revTPSS predicts that Al3PtTi2 (P63/mmc, hexagonal) (remark: doubtful) has a formation energy of -0.7 eV/atom.

mBEEF predicts that a (110)-oriented CuScBaTe3 surface (P21/m, monoclinic) (slab thickness = 7.6 Å) (remark: doubtful: it includes the strain energy of another functional's geometry) has a surface energy of 0.4 J/m2.

HSE06 predicts that a neutral missing sulfur atom (next to 1 Be, 2 Hg and 1 Zn) in ZnHgBe2S4 (Cm, monoclinic) (supercell of 32 atoms) has a mean outward shift of the defect site's first shell of neighbours of -0.291 Å and a largest shift of a host atom of 0.735 Å.

r2SCAN gives Sc3Te4 (Cmmm, orthorhombic) a lattice constant a of 8.367 Å, a lattice constant b of 11.56 Å and a lattice constant c of 4.132 Å.

MACE-MPA-0 (machine-learned potential) predicts that a two-dimensional crystal of V3GaIn2C3Ge3 (remark: doubtful: the cell and its end members may not have kept one structure) has an energy of mixing from InVCGe and GaVCGe as such sheets of -14.78 meV/atom.

SG4 predicts that a (100)-oriented β-potassium borohydride surface (slab thickness = 9.3 Å) has a theoretical band gap of 5.4 eV.

r²SCAN+D4 predicts that barium on the lanthanum site (site 3 of 4) in lanthanum diphosphide (Cc, monoclinic) (1 out of 8) (remark: doubtful: it includes the strain energy of another functional's geometry) has a substitution energy of 2.1 eV.

r2SCAN gives a neutral W-on-Mo antisite in Ta2WMo (Fm-3m) (32-atom cell, from the pure elements) a formation energy of 0.2 eV.

HSE06 predicts that bismuth on the tungsten site in ReMoW2S8 (Imm2, orthorhombic) (1 out of 4) has a density of states within about 0.4 eV of the Fermi level of 0.253 states/eV per atom.

r2SCAN predicts that a neutral missing aluminum atom (next to 5 Ag, 3 Al and 4 Cu) in Al4CuAg2 (Imm2, orthorhombic) (35-atom supercell, elemental reference states) has a formation energy of 0.8 eV.

r²SCAN+rVV10 predicts that Hf3Co (Cmcm) has a density of states within about 0.4 eV of the Fermi level of 1.104 states/eV per atom.

PET-MAD-S 1.6 (machine-learned potential) gives Mo3HfS4Te2Se2 (Cm, monoclinic) a shear modulus (Hill average) of 19.89 GPa, a Young's modulus (Hill average) of 53.22 GPa, a highest zone-centre vibration of the computed cell of 444.9 cm⁻¹, an energy of mixing from Hf2S2TeSe and Mo2S2TeSe in the Imm2 structure of 46.24 meV/atom, a Poisson's ratio (Hill average) of 0.338 and a longitudinal speed of sound in a polycrystal of 3.593 km/s.

PBEsol predicts that a (010)-oriented film of Rh3Mn2Ge (around 13 Å in thickness, indices relative to the ordered structure's axes, outermost Mn exchanged for Cr) has a net magnetic moment of 1.3 μB/atom.

PET-MAD-S 1.6 (machine-learned potential) gives Zn3TiSc2 (P4/mmm, tetragonal) a formation energy of -0.3 eV/atom.

PBEsol predicts that a (11-20)-oriented Rh2BaSb surface (R-3m, rhombohedral) (slab thickness = 9.0 Å) has a work function of 3.5 eV.

PBEsol predicts that a (110)-oriented Mo5WNb4 surface (P4/mmm, tetragonal) (slab thickness = 6.8 Å) has a density of states within about 0.2 eV of the Fermi level of 1.199 states/eV per atom.